Calculated properties

* clean Cu(111) single-crystal surface, ordered monolayer of the thiol C7H8S (R-SH → RS* + ½ H2, R = benzyl), 3.64 molecules per nm², 1 per cell: optB88-vdW on rev-vdW-DF2 geometries (remark: not checked against measurements; without the metal adatoms that real thiolates bind) reaction energy per molecule relative to the uncoated surface and gas-phase molecules (negative = favorable) -1.68 eV
* clean monoclinic HfO₂(001), ordered monolayer of the phosphonic acid C4H11O3P (R-PO(OH)2 → RPO3H* + H*, R = butyl, H* on a surface anion), 2.53 molecules per nm², 2 per cell: r2SCAN+rVV10 on rev-vdW-DF2 geometries (remark: not checked against measurements; protons moved, so the layer isn't quite the equation's product; includes a rearrangement of the surface) reaction energy per molecule relative to the uncoated surface and gas-phase molecules (negative = favorable) -4.55 eV